formula; symmetry; system; functional; result
MnPtNi4; Cmmm; -0.75% uniaxial strain along [100]; r2SCAN meta-GGA; "longest distance from Pt to its first shell of neighbours 2.608 Å; mean transverse strain 0.275 %"
TaPt2; Immm; -; r2SCAN meta-GGA; longest distance from Pt to its first shell of neighbours 2.873 Å